Calculations on a Cl atom (bonded to Ga of the surface) of reacted SiHCl3 (split into Cl2HSi (on O) and Cl (on Ga)) on amorphous InGaZnO4 with 6.9 OH per nm² (coverage 0.86 per nm²) with r²SCAN+rVV10 (remark: one small patch, and a learned potential made the glass; the surface is metastable, as it has a lower form; other products may be lower) yield a d(Cl–Ga_surf) of 2.17 Å and a vertical distance above the highest heavy atom of the adsorbate-free surface of 1.0 Å. Calculations on a Cl atom (bonded to Ga of the surface) of reacted SiH2Cl2 (split into ClH2Si (on As) and Cl (on Ga)) on bare GaAs(110) (coverage 0.74 per nm²) with r²SCAN+rVV10 (remark: other products may be lower) yield a d(Cl–Ga_surf) of 2.19 Å and a vertical distance above the highest heavy atom of the adsorbate-free surface of 1.6 Å.